formula; symmetry; system; functional; remark; surface energy γ [J m-2]
Sr₃AlHO₄; No. 140; (100)-oriented surface, outermost layer Sr, subsurface 2 O; r2SCAN meta-GGA; "The ionisation energy lies outside the usual range, so it may be wrong; The electron affinity lies outside the usual range, so it may be wrong"; 1.09